Relaxed structures from a DFT study of Zn on Al's site at the Al core of the 30° Shockley partial in AlP (F-43m)

They can include metastable forms and reference structures, such as a clean host or a free molecule. Learned potentials proposed many of the starting structures, and made any amorphous part.

The defect in the perfect supercell (Al287P288Zn, charge +1), relaxed in r2SCAN:
576
Lattice="20.1282 -18.9771 0 20.1282 18.9771 0 0 0 15.4947" pbc="T T T"
P 20.129 -16.606 0
Al 22.366 -15.817 0
P 15.655 -13.444 0
P 22.362 -13.445 0.001
Al 17.893 -12.654 0.001
Al 24.598 -12.655 0.001
P 11.183 -10.283 -0.001
P 17.89 -10.281 0
P 24.596 -10.284 0.002
Al 13.419 -9.492 0
Al 20.128 -9.491 0.001
Al 26.831 -9.492 0.001
P 13.419 -7.117 0
P 20.126 -7.118 0.001
P 26.829 -7.12 0.006
Al 8.946 -6.329 0
Al 15.655 -6.327 0
Al 22.363 -6.329 0.001
P 8.947 -3.955 -0.001
P 15.655 -3.953 0
P 22.365 -3.956 0.001
P 29.078 -3.965 0
P 35.789 -3.953 -0.001
Al 4.475 -3.165 0
Al 11.182 -3.164 0
Al 17.892 -3.163 0
Al 24.602 -3.169 0
P 4.475 -0.793 0
P 11.183 -0.789 -0.001
P 17.892 -0.79 0
P 24.602 -0.795 0
P 31.314 -0.799 0
P 38.025 -0.79 0
Al 0.004 -0.001 0
Al 6.71 -0.002 0
Al 13.418 0.001 -0.001
Al 20.129 -0.001 0
Al 26.838 -0.008 0
Al 33.55 -0.01 -0.001
P 6.71 2.371 0
P 13.418 2.377 -0.001
P 20.128 2.372 0
P 26.838 2.366 0
P 33.549 2.368 0
Al 8.945 3.163 0.001
Al 15.655 3.167 -0.001
Al 22.365 3.161 0
Al 29.073 3.154 0
Al 35.786 3.158 0
P 8.944 5.537 0
P 22.364 5.533 -0.001
P 29.075 5.529 -0.001
Al 11.178 6.334 0
Al 17.892 6.33 -0.001
Al 24.601 6.323 0
Al 31.31 6.32 0
P 24.601 8.695 -0.001
Al 13.412 9.518 0.001
Al 20.127 9.49 -0.001
Al 26.837 9.485 0
P 13.419 11.88 0.006
P 26.839 11.858 -0.001
Al 15.639 12.645 0.003
Al 22.366 12.651 -0.001
P 22.367 15.022 -0.001
Al 17.894 15.813 -0.001
Al 19.012 -15.816 1.937
P 19.009 -13.444 1.937
P 25.718 -13.445 1.937
Al 14.538 -12.655 1.937
Al 21.246 -12.653 1.938
P 14.537 -10.281 1.937
P 21.243 -10.282 1.938
P 27.953 -10.281 1.937
Al 16.773 -9.49 1.937
Al 23.48 -9.492 1.938
Al 30.189 -9.487 1.937
P 10.065 -7.119 1.936
P 16.772 -7.117 1.937
P 23.477 -7.12 1.94
P 30.193 -7.115 1.936
Al 12.301 -6.328 1.937
Al 19.009 -6.327 1.938
Al 25.714 -6.331 1.939
Al 32.44 -6.342 1.931
P 5.593 -3.956 1.936
P 12.301 -3.954 1.936
P 19.01 -3.954 1.937
P 25.719 -3.958 1.938
P 32.432 -3.959 1.939
Al 7.828 -3.166 1.937
Al 14.537 -3.163 1.936
Al 21.247 -3.165 1.937
Al 27.959 -3.174 1.934
Al 34.667 -3.169 1.934
P 1.121 -0.792 1.937
P 7.829 -0.792 1.937
P 14.537 -0.788 1.936
P 21.246 -0.792 1.937
P 27.957 -0.798 1.936
P 34.669 -0.793 1.937
Al 3.357 -0.002 1.937
Al 10.064 -0.001 1.937
Al 16.774 0.001 1.936
Al 23.483 -0.004 1.937
Al 30.193 -0.011 1.938
Al 36.905 -0.003 1.936
P 3.355 2.37 1.937
P 10.064 2.373 1.937
P 16.773 2.375 1.935
P 23.483 2.369 1.937
P 30.194 2.366 1.936
P 36.903 2.371 1.937
Al 5.591 3.161 1.937
Al 12.298 3.165 1.936
Al 19.01 3.164 1.936
Al 25.719 3.158 1.937
Al 32.43 3.156 1.937
P 12.298 5.54 1.936
P 19.009 5.536 1.936
P 25.719 5.53 1.936
P 32.429 5.531 1.936
Al 7.824 6.325 1.938
Al 14.534 6.33 1.935
Al 21.246 6.326 1.936
Al 27.955 6.32 1.937
P 14.535 8.703 1.936
P 21.247 8.697 1.935
P 27.957 8.693 1.936
Al 16.771 9.493 1.935
Al 23.483 9.487 1.936
Al 30.192 9.484 1.937
P 16.781 11.864 1.938
P 23.485 11.859 1.935
Al 25.72 12.648 1.936
Al 19.015 12.652 1.937
P 19.014 15.024 1.936
Al 21.25 15.814 1.936
P 20.129 -16.606 3.874
Al 22.365 -15.816 3.874
P 15.655 -13.443 3.874
P 22.364 -13.444 3.874
Al 17.892 -12.653 3.874
Al 24.6 -12.654 3.874
P 11.183 -10.282 3.873
P 17.89 -10.28 3.874
P 24.599 -10.282 3.875
Al 13.419 -9.491 3.874
Al 20.127 -9.49 3.875
Al 26.835 -9.492 3.874
P 13.419 -7.117 3.873
P 20.125 -7.117 3.875
P 26.836 -7.119 3.875
Al 8.946 -6.329 3.873
Al 15.655 -6.326 3.874
Al 22.362 -6.328 3.876
Al 29.074 -6.332 3.872
P 8.947 -3.956 3.873
P 15.655 -3.952 3.873
P 22.364 -3.956 3.875
P 29.075 -3.958 3.874
P 35.786 -3.954 3.873
Al 4.475 -3.165 3.873
Al 11.182 -3.164 3.873
Al 17.892 -3.162 3.874
Al 24.601 -3.167 3.874
Al 31.312 -3.171 3.872
P 4.475 -0.793 3.873
P 11.183 -0.791 3.873
P 17.891 -0.789 3.873
P 24.601 -0.794 3.874
P 31.313 -0.795 3.874
P 38.022 -0.792 3.873
Al 0.002 -0.001 3.873
Al 6.71 -0.002 3.874
Al 13.418 0.001 3.873
Al 20.129 0 3.874
Al 26.838 -0.007 3.873
Al 33.549 -0.004 3.873
P 6.709 2.37 3.874
P 13.418 2.375 3.873
P 20.128 2.372 3.873
P 26.838 2.366 3.873
P 33.549 2.369 3.874
Al 8.944 3.162 3.874
Al 15.654 3.164 3.872
Al 22.365 3.161 3.874
Al 29.074 3.155 3.874
Al 35.785 3.161 3.874
P 8.944 5.534 3.874
P 15.654 5.538 3.873
P 22.364 5.533 3.873
P 29.075 5.529 3.873
Al 11.18 6.327 3.874
Al 17.891 6.327 3.872
Al 24.601 6.322 3.873
Al 31.311 6.321 3.874
P 11.181 8.699 3.874
P 17.892 8.699 3.872
P 24.602 8.694 3.873
Al 13.417 9.49 3.874
Al 20.129 9.489 3.873
Al 26.837 9.484 3.873
P 13.42 11.861 3.882
P 20.133 11.86 3.873
P 26.84 11.857 3.872
Al 15.656 12.649 3.872
Al 22.369 12.651 3.873
P 22.367 15.022 3.873
Al 17.894 15.813 3.872
Al 19.012 -15.815 5.81
P 19.01 -13.443 5.81
P 25.718 -13.444 5.811
Al 14.538 -12.653 5.81
Al 21.246 -12.653 5.811
P 14.537 -10.28 5.81
P 21.245 -10.281 5.811
P 27.955 -10.281 5.811
Al 16.773 -9.489 5.811
Al 23.481 -9.491 5.811
P 10.065 -7.119 5.81
P 16.772 -7.116 5.811
P 23.481 -7.119 5.811
P 30.191 -7.117 5.811
Al 12.301 -6.327 5.81
Al 19.008 -6.326 5.811
Al 25.718 -6.33 5.811
Al 32.428 -6.328 5.81
P 5.594 -3.957 5.81
P 12.301 -3.954 5.81
P 19.009 -3.953 5.811
P 25.72 -3.957 5.811
P 32.43 -3.955 5.81
Al 7.828 -3.166 5.81
Al 14.537 -3.162 5.81
Al 21.247 -3.164 5.811
Al 27.957 -3.17 5.811
Al 34.667 -3.166 5.81
P 1.12 -0.792 5.81
P 7.829 -0.793 5.81
P 14.537 -0.788 5.81
P 21.246 -0.792 5.811
P 27.957 -0.796 5.811
P 34.668 -0.792 5.81
Al 3.356 -0.002 5.81
Al 10.064 -0.001 5.81
Al 16.773 0.001 5.81
Al 23.483 -0.003 5.811
Al 30.193 -0.007 5.81
Al 36.904 -0.002 5.81
P 3.355 2.37 5.81
P 10.064 2.371 5.81
P 16.773 2.375 5.81
P 23.483 2.369 5.811
P 30.194 2.367 5.81
P 36.903 2.371 5.81
Al 5.591 3.161 5.81
Al 12.299 3.163 5.81
Al 19.01 3.164 5.81
Al 25.719 3.158 5.811
Al 32.43 3.159 5.81
P 12.299 5.536 5.811
P 19.01 5.536 5.81
P 25.72 5.53 5.81
P 32.43 5.532 5.81
Al 7.825 6.324 5.811
Al 14.535 6.326 5.81
Al 21.247 6.325 5.81
Al 27.956 6.319 5.81
P 14.538 8.698 5.81
P 21.247 8.697 5.809
P 27.957 8.693 5.81
Al 10.062 9.488 5.811
Al 16.773 9.49 5.809
Al 23.484 9.486 5.81
Al 30.192 9.484 5.81
P 16.778 11.861 5.809
P 23.487 11.858 5.809
Al 25.722 12.648 5.81
Al 19.013 12.652 5.809
P 19.013 15.024 5.809
Al 21.249 15.813 5.81
P 20.129 -16.606 7.747
Al 22.366 -15.816 7.747
P 15.656 -13.443 7.747
P 22.364 -13.444 7.747
Al 17.892 -12.652 7.747
Al 24.6 -12.653 7.747
P 11.183 -10.282 7.747
P 17.891 -10.28 7.747
P 24.599 -10.281 7.748
Al 13.419 -9.49 7.747
Al 20.128 -9.489 7.747
Al 26.836 -9.491 7.748
P 13.419 -7.117 7.747
P 20.126 -7.117 7.747
P 26.837 -7.119 7.748
Al 8.947 -6.329 7.747
Al 15.655 -6.325 7.748
Al 22.363 -6.327 7.747
P 8.947 -3.956 7.747
P 15.655 -3.952 7.747
P 22.365 -3.955 7.748
P 29.076 -3.957 7.748
P 35.787 -3.954 7.746
Al 4.475 -3.165 7.746
Al 11.182 -3.164 7.747
Al 17.892 -3.162 7.748
Al 24.602 -3.167 7.749
Al 31.313 -3.17 7.748
P 4.475 -0.793 7.746
P 11.183 -0.791 7.747
P 17.892 -0.789 7.747
P 24.602 -0.794 7.748
P 31.313 -0.795 7.747
P 38.023 -0.791 7.746
Al 0.003 -0.001 7.747
Al 6.71 -0.002 7.747
Al 13.418 0.001 7.747
Al 20.129 0 7.748
Al 26.838 -0.007 7.748
Al 33.55 -0.004 7.746
P 6.71 2.37 7.747
P 13.418 2.375 7.748
P 20.128 2.372 7.747
P 26.838 2.367 7.748
P 33.549 2.37 7.747
Al 8.944 3.162 7.747
Al 15.654 3.165 7.748
Al 22.365 3.161 7.747
Al 29.074 3.155 7.747
Al 35.786 3.161 7.747
P 8.945 5.535 7.748
P 15.655 5.538 7.748
P 22.365 5.533 7.747
P 29.075 5.53 7.748
Al 11.18 6.327 7.747
Al 17.892 6.328 7.747
Al 24.601 6.322 7.747
Al 31.311 6.321 7.747
P 11.181 8.699 7.748
P 17.892 8.699 7.747
P 24.602 8.695 7.747
Al 13.418 9.49 7.747
Al 20.129 9.489 7.746
Al 26.838 9.484 7.747
P 13.421 11.861 7.739
P 20.134 11.861 7.744
P 26.84 11.857 7.747
Al 15.657 12.65 7.747
Al 22.369 12.651 7.746
P 22.368 15.022 7.746
Al 17.894 15.813 7.747
Al 29.075 -6.332 7.751
Al 19.012 -15.815 9.683
P 19.01 -13.443 9.684
P 25.718 -13.444 9.684
Al 14.538 -12.654 9.683
Al 21.246 -12.653 9.684
P 14.537 -10.28 9.684
P 21.244 -10.281 9.684
P 27.954 -10.28 9.685
Al 16.774 -9.489 9.684
Al 23.481 -9.491 9.684
Al 30.19 -9.486 9.685
P 10.065 -7.119 9.684
P 16.773 -7.116 9.684
P 23.479 -7.119 9.683
P 30.195 -7.114 9.687
Al 12.301 -6.328 9.684
Al 19.01 -6.326 9.685
Al 25.715 -6.33 9.684
Al 32.442 -6.34 9.689
P 5.593 -3.956 9.683
P 12.301 -3.953 9.684
P 19.01 -3.953 9.684
P 25.72 -3.958 9.685
P 32.432 -3.958 9.682
Al 7.828 -3.165 9.683
Al 14.537 -3.162 9.684
Al 21.247 -3.164 9.685
Al 27.959 -3.173 9.688
Al 34.667 -3.168 9.685
P 1.122 -0.791 9.683
P 7.829 -0.792 9.684
P 14.537 -0.788 9.684
P 21.247 -0.792 9.684
P 27.957 -0.798 9.685
P 34.669 -0.792 9.682
Al 3.357 -0.001 9.683
Al 10.064 -0.001 9.683
Al 16.774 0.002 9.685
Al 23.484 -0.003 9.685
Al 30.193 -0.011 9.683
Al 36.905 -0.002 9.683
P 3.356 2.371 9.684
P 10.064 2.373 9.684
P 16.773 2.375 9.685
P 23.483 2.369 9.684
P 30.194 2.366 9.685
P 36.904 2.371 9.683
Al 5.591 3.161 9.683
Al 12.299 3.166 9.684
Al 19.011 3.164 9.684
Al 25.719 3.158 9.684
Al 32.43 3.157 9.683
P 12.299 5.541 9.686
P 19.01 5.536 9.684
P 25.72 5.531 9.684
P 32.43 5.532 9.684
Al 7.825 6.326 9.684
Al 14.534 6.33 9.686
Al 21.247 6.326 9.684
Al 27.956 6.32 9.684
P 14.535 8.704 9.685
P 21.247 8.698 9.684
P 27.957 8.694 9.684
Al 16.772 9.494 9.684
Al 23.483 9.487 9.683
Al 30.192 9.484 9.684
P 16.783 11.864 9.679
P 23.485 11.859 9.683
Al 25.721 12.649 9.683
Al 19.016 12.653 9.681
P 19.015 15.025 9.682
Al 21.25 15.814 9.683
P 20.13 -16.606 11.62
Al 22.366 -15.816 11.62
P 15.655 -13.444 11.62
P 22.363 -13.444 11.621
Al 17.893 -12.653 11.621
Al 24.599 -12.654 11.621
P 11.183 -10.283 11.621
P 17.89 -10.28 11.621
P 24.596 -10.283 11.621
Al 13.419 -9.492 11.621
Al 20.128 -9.49 11.621
Al 26.832 -9.491 11.622
P 13.419 -7.117 11.621
P 20.126 -7.118 11.621
P 26.831 -7.12 11.618
Al 8.946 -6.329 11.621
Al 15.655 -6.327 11.621
Al 22.364 -6.328 11.622
Al 29.077 -6.347 11.638
P 8.947 -3.955 11.62
P 15.655 -3.953 11.621
P 22.365 -3.956 11.621
P 29.079 -3.964 11.623
P 35.79 -3.952 11.619
Al 4.475 -3.165 11.62
Al 11.183 -3.164 11.621
Al 17.893 -3.163 11.621
Al 24.603 -3.168 11.623
Al 31.322 -3.187 11.631
P 4.475 -0.792 11.62
P 11.183 -0.789 11.621
P 17.892 -0.79 11.621
P 24.602 -0.795 11.622
P 31.314 -0.797 11.62
P 38.025 -0.79 11.619
Al 0.005 -0.001 11.62
Al 6.71 -0.001 11.62
Al 13.419 0.002 11.621
Al 20.129 0 11.621
Al 26.838 -0.007 11.622
Al 33.55 -0.009 11.62
P 6.71 2.372 11.621
P 13.419 2.378 11.621
P 20.128 2.372 11.621
P 26.838 2.367 11.621
P 33.549 2.369 11.62
Al 8.945 3.163 11.62
Al 15.655 3.168 11.622
Al 22.365 3.162 11.621
Al 29.074 3.154 11.621
Al 35.787 3.159 11.62
P 8.945 5.537 11.621
P 15.654 5.542 11.622
P 22.365 5.534 11.621
P 29.075 5.529 11.621
Al 11.178 6.335 11.622
Al 17.892 6.331 11.621
Al 24.601 6.323 11.621
Al 31.311 6.32 11.621
P 11.179 8.71 11.625
P 17.891 8.702 11.621
P 24.602 8.695 11.62
Al 13.412 9.519 11.62
Al 20.127 9.491 11.62
Al 26.837 9.485 11.621
P 13.421 11.881 11.615
P 20.13 11.862 11.62
P 26.839 11.858 11.62
Al 15.641 12.645 11.613
Al 22.366 12.651 11.62
P 22.368 15.023 11.62
Al 17.895 15.813 11.619
Al 19.014 -15.815 13.558
P 19.009 -13.443 13.558
P 25.715 -13.446 13.558
Al 14.538 -12.656 13.558
Al 21.247 -12.653 13.558
P 14.537 -10.281 13.558
P 21.244 -10.281 13.558
P 27.947 -10.285 13.559
Al 16.774 -9.491 13.558
Al 23.481 -9.492 13.559
Al 30.175 -9.469 13.558
P 10.065 -7.119 13.557
P 16.773 -7.117 13.558
P 23.48 -7.119 13.559
P 30.192 -7.112 13.56
Zn 32.422 -6.35 13.555
Al 12.301 -6.328 13.558
Al 19.01 -6.327 13.558
Al 25.719 -6.333 13.559
P 5.593 -3.955 13.557
P 12.301 -3.953 13.557
P 19.01 -3.954 13.558
P 25.721 -3.959 13.559
P 32.444 -3.947 13.558
Al 7.829 -3.165 13.557
Al 14.538 -3.163 13.558
Al 21.247 -3.165 13.558
Al 27.961 -3.176 13.559
Al 34.661 -3.17 13.556
P 1.121 -0.792 13.557
P 7.829 -0.791 13.557
P 14.537 -0.788 13.557
P 21.247 -0.792 13.558
P 27.957 -0.799 13.558
P 34.674 -0.786 13.557
Al 3.357 -0.002 13.557
Al 10.064 0 13.558
Al 16.774 0.001 13.558
Al 23.484 -0.004 13.558
Al 30.194 -0.015 13.558
Al 36.91 -0.001 13.557
P 3.354 2.37 13.558
P 10.064 2.375 13.558
P 16.774 2.375 13.558
P 23.483 2.369 13.558
P 30.194 2.364 13.558
P 36.905 2.373 13.557
Al 5.59 3.159 13.558
Al 12.299 3.167 13.558
Al 19.011 3.165 13.558
Al 25.719 3.158 13.558
Al 32.43 3.154 13.558
P 12.299 5.545 13.558
P 19.01 5.537 13.557
P 25.719 5.531 13.558
P 32.429 5.53 13.558
Al 7.822 6.322 13.558
Al 14.534 6.339 13.558
Al 21.246 6.326 13.557
Al 27.955 6.32 13.558
P 14.531 8.715 13.558
P 21.246 8.698 13.557
P 27.956 8.694 13.557
Al 16.769 9.498 13.557
Al 23.483 9.487 13.557
Al 30.192 9.484 13.558
P 16.77 11.869 13.556
P 23.485 11.859 13.557
Al 25.721 12.649 13.557
Al 19.006 12.652 13.556
P 19.014 15.024 13.556
Al 21.249 15.813 13.557
Al 29.075 -6.348 15.48
Al 31.321 -3.188 15.484
P 15.654 5.542 15.493
P 11.179 8.709 15.492
P 17.89 8.702 15.493
P 20.13 11.862 15.492
